First-principles data

Ir(cod)Cp adsorbed on Ir(211) precovered with 5.5 H per nm², 1.82 nm² cell, cod: 1,5-cyclooctadiene; RPBE//rev-vdW-DF2 (remark: the same calculation in rev-vdW-DF2 missed its lab check on clean surfaces); formation energy (against Ir(cod)Cp(g)) 0.54 eV; change in adsorption energy from the clean surface (positive if weaker) 1.83 eV